First-principles data

| Compound | Symmetry | Case | Functional | Result |
|---|---|---|---|---|
| BaSnNb2O8 (barium tin niobium oxide) | C2/m, No. 12 | - | r²SCAN | formation energy from the elements -2.7 eV/atom |
| Y2Ru2Ge2C | C2/m, No. 12 | Ru-99 Mossbauer data | r²SCAN | Ru isomer shift relative to Ru metal -0.18 mm/s; Mössbauer quadrupole coupling of ruthenium 0.18 mm/s; EFG tensor eigenvalue V_zz for Ru 2.31 ×10²¹ V/m²; (V_xx − V_yy)/V_zz at the Ru site 0.43 |